Crystal	Space group	Functional	Result	lab value
AgRb2AsS4	#2	r²SCAN+rVV10 shifted to the HSE06 gap	n(589 nm) at 32° from the b axis 2.18; n at 589 nm along the indicatrix axis 48° from the crystallographic c axis 2.22; n(589 nm) at 8° from the a axis 2.30	-
scheelite-type CrErO4	-	r²SCAN+U shifted to the HSE06 gap	n(E ⊥ c) at 589 nm 2.38; index of refraction for c-polarized light (589 nm) 2.24	-
UIn2PbBr8	#2	r²SCAN+U shifted to the HSE06 gap	n(589 nm) at 35° from the a axis 2.03; n at 589 nm along the indicatrix axis 11° from the crystallographic c axis 2.16; n(589 nm) at 39° from the b axis 2.38	-
Li2CaNiF6	R3	r²SCAN+U shifted to the HSE06 gap	n(E ⊥ c) at 589 nm 1.47; index of refraction for c-polarized light (589 nm) 1.46	-
paraelectric cesium dihydrogen phosphate	-	r²SCAN shifted to the HSE06 gap	b-axis refractive index at 589 nm 1.53; n at 589 nm along the indicatrix axis 42° from the crystallographic c axis 1.55; n(589 nm) at 24° from the a axis 1.56	refractive index 1.524 (at 589 nm, greatest principal value, optical microscopy)
PuAgKS3	#63	r²SCAN+rVV10 shifted to the HSE06 gap	refractive index na at 589 nm 3.66; b-axis refractive index at 589 nm 2.46; index of refraction for c-polarized light (589 nm) 4.22	-
bismuth oxide	#1	r²SCAN shifted to the HSE06 gap	n at 589 nm along the indicatrix axis 43° from the crystallographic c axis 2.49; n(589 nm) at 23° from the a axis 2.57; n at 589 nm along the indicatrix axis 53° from the crystallographic c axis 2.60	-
La2AgS4	P21/c	r²SCAN shifted to the HSE06 gap	n(589 nm) at 46° from the a axis 2.80; b-axis refractive index at 589 nm 2.84; n at 589 nm along the indicatrix axis 33° from the crystallographic c axis 2.86	-
Ag2TmGdO4	#164	r²SCAN shifted to the HSE06 gap	n(E ⊥ c) at 589 nm 2.20; index of refraction for c-polarized light (589 nm) 2.11	-
magnesium hafnate	#161	r²SCAN shifted to the HSE06 gap	n(E ⊥ c) at 589 nm 1.95; index of refraction for c-polarized light (589 nm) 1.91	-
rucklidgeite (Bi2PbTe4)	-	r²SCAN+rVV10 shifted to the HSE06 gap	n(E ⊥ c) at 589 nm 7.17; index of refraction for c-polarized light (589 nm) 8.40	-
KAu3SeS	P3m1	r²SCAN+rVV10 shifted to the HSE06 gap	n(E ⊥ c) at 589 nm 3.22; index of refraction for c-polarized light (589 nm) 2.73	-
In2ZnSeS3	#10	r²SCAN+rVV10 shifted to the HSE06 gap	refractive index at 589 nm approximately along c* 2.65; b-axis refractive index at 589 nm 2.67; n(589 nm) at 3° from the a axis 2.70	-
Ba2IrF8	C2/m	r²SCAN shifted to the HSE06 gap	n(589 nm) at 10° from the b axis 1.54; n at 589 nm along the indicatrix axis 35° from the crystallographic c axis 1.56; n(589 nm) at 18° from the a axis 1.61	-
CrI2·2H2O	#12	r²SCAN+U+rVV10 shifted to the HSE06 gap	b-axis refractive index at 589 nm 1.84; n at 589 nm along the indicatrix axis 17° from the crystallographic c axis 2.03; n(589 nm) at 23° from the a axis 2.06	-
Mo2WS6	#156	r²SCAN+rVV10 shifted to the HSE06 gap	n(E ⊥ c) at 589 nm 4.71; index of refraction for c-polarized light (589 nm) 3.00	-
GaAg2SbSe4	#82	r²SCAN+rVV10 shifted to the HSE06 gap	n(E ⊥ c) at 589 nm 3.05; index of refraction for c-polarized light (589 nm) 3.31	-
NdRbGeS4	#11	r²SCAN+rVV10 shifted to the HSE06 gap	n at 589 nm along the indicatrix axis 33° from the crystallographic c axis 2.24; b-axis refractive index at 589 nm 2.29; n(589 nm) at 15° from the a axis 2.35	-
CdLi4Ge2S7	#9	r²SCAN shifted to the HSE06 gap	b-axis refractive index at 589 nm 2.22; n at 589 nm along the indicatrix axis 18° from the crystallographic c axis 2.22; n(589 nm) at 21° from the a axis 2.24	-
PuMnCsS3	#63	r²SCAN+rVV10 shifted to the HSE06 gap	refractive index na at 589 nm 2.49; b-axis refractive index at 589 nm 2.10; index of refraction for c-polarized light (589 nm) 2.54	-
SrNi2V2O8·2H2O	#12	r²SCAN+U shifted to the HSE06 gap	b-axis refractive index at 589 nm 1.99; n at 589 nm along the indicatrix axis 32° from the crystallographic c axis 2.01; n(589 nm) at 57° from the a axis 2.06	-
HoAgS2	P43212	r²SCAN shifted to the HSE06 gap	n(E ⊥ c) at 589 nm 2.71; index of refraction for c-polarized light (589 nm) 2.64	-
Mg4As2O	#139	r²SCAN shifted to the HSE06 gap	n(E ⊥ c) at 589 nm 3.11; index of refraction for c-polarized light (589 nm) 3.12	-
LiAg2PbF8	P1	r²SCAN shifted to the HSE06 gap	n at 589 nm along the indicatrix axis 19° from the crystallographic c axis 1.30; n(589 nm) at 38° from the b axis 1.51; n(589 nm) nearly ⊥ bc 1.71	-
AgPSe3	#12	r²SCAN+rVV10 shifted to the HSE06 gap	n(589 nm) at 25° from the a axis 3.33; b-axis refractive index at 589 nm 3.69; n at 589 nm along the indicatrix axis 63° from the crystallographic c axis 4.17	-
VAsO2Cl	#11	r²SCAN+U shifted to the HSE06 gap	n(589 nm) nearly ⊥ bc 1.99; n at 589 nm along the indicatrix axis 10° from the crystallographic c axis 2.09; b-axis refractive index at 589 nm 2.14	-
PuLi2Na3O6	#12	r²SCAN shifted to the HSE06 gap	refractive index at 589 nm approximately along c* 2.07; b-axis refractive index at 589 nm 2.13; n(589 nm) at 4° from the a axis 2.14	-
UAg2Cs2Se4	#12	r²SCAN+rVV10 shifted to the HSE06 gap	refractive index at 589 nm approximately along c* 2.37; b-axis refractive index at 589 nm 2.63; n(589 nm) at 9° from the a axis 2.64	-
CdHgO2	#12	r²SCAN shifted to the HSE06 gap	b-axis refractive index at 589 nm 2.17; n(589 nm) at 10° from the a axis 2.21; n at 589 nm along the indicatrix axis 21° from the crystallographic c axis 2.57	-
Ag2TeI4	#87	r²SCAN+rVV10 shifted to the HSE06 gap	n(E ⊥ c) at 589 nm 3.25; index of refraction for c-polarized light (589 nm) 2.29	-
C6H3KN2O4	#9	r²SCAN+rVV10 shifted to the HSE06 gap	n(589 nm) at 41° from the a axis 1.46; b-axis refractive index at 589 nm 1.85; n at 589 nm along the indicatrix axis 43° from the crystallographic c axis 1.85	-
FrCu2BrCl2	P21/m	r²SCAN+rVV10 shifted to the HSE06 gap	refractive index at 589 nm approximately along c* 1.88; n(589 nm) at 4° from the a axis 1.93; b-axis refractive index at 589 nm 1.94	-